DFT results

Formula & Space group & System & Theory & Result \\
\hline
HfTiGe2 & Amm2 & (010) surface, 3.8 Å film & DFT-LDA & vacuum work function 4.3 eV \\
Ba$_3$MoO$_8$Ti & R3m & neutral vacant Ba site (10-fold site), 26-atom simulation cell & revPBE & net magnetic moment of the simulation cell (spin only) 2 Bohr magnetons; highest spin magnetic moment among all atomic sites 0.359 Bohr magnetons \\